Computed values

Ni3Si (space group Pm-3m)
functional: WC
remark: without LO-TO splitting
highest zone-center phonon frequency: 330 cm-1

Ni2CoFe (space group I-4m2)
functional: AM05
calculated band gap: 0.00 eV

PbAl2CaO6 (space group P4/mmm), 1.5 GPa
functional: DFT (r2SCAN)
lattice constant a: 3.724 Å
lattice constant c: 7.472 Å
density: 6.367 g/cm³
mean distance to the nearest neighbour: 2.012 Å
mean distance from the Ca site to its 12 nearest neighbours: 2.643 Å

ordered Mo0.75W0.25S2 (space group Imm2), ε_biax = +0.5% in the (010) plane
functional: DFT-LDA
calculated band gap: 0.66 eV

PbGe9 (space group R3m)
functional: MACE-MPA-0 (machine-learned potential)
formation energy: 0.08 eV/atom

ordered Ga0.5Al0.5P0.875As0.125 (space group P3m1), uniaxial strain ε = -0.5% along [0001]
functional: DFT (PBEsol)
mean transverse strain: 0.097 %

CoBa2HgO4 (space group P4/mmm)
functional: DFT (PBEsol)
density of states within about 0.2 eV of the Fermi level: 0.358 states/eV per atom
spin polarisation near the Fermi level: -51.40 %
largest spin moment on one atom: 1.599 μB

W3NbS8 (space group P-6m2), [0001] axis strained by +2%, remaining dimensions unchanged
functional: RPBE
calculated band gap: 0.00 eV